First-principles data

DFT (r2SCAN) predicts that monoclinic Au2Ga2Se3S (C2, #5) has an electron density of states mass of 0.54 m_e, an effective density of conduction states at 300 K of 1e+19 per cm³, a distance to the next conduction band of 0.67 eV, a hole mass of 1.5 m_e, a hole density of states mass of 3.5 m_e and an effective density of valence states at 300 K of 1.6e+20 per cm³.
DFT (r2SCAN) gives rhombohedral Sc2RhZn3 (R-3m, #166) a width of hyperbolic range of 0.00 eV and a mean interband ε2 from 800 to 2500 nm of 29.
DFT (r2SCAN) gives La2Ni4AlGe3 (P-4m2) a bulk modulus of 118 GPa.
DFT (r2SCAN) predicts that Mo2BC (Cmcm) has an electrons per atom (filled shells, Mo 4d) of 5.0, a band centre from the Fermi level (filled shells, Mo 4d) of -4.13 eV, an electrons per atom (filled shells, B 2p) of 2.4, a band centre from the Fermi level (filled shells, B 2p) of -5.51 eV, an electrons per atom (filled shells, C 2p) of 3.2 and a band centre from the Fermi level (filled shells, C 2p) of -5.28 eV.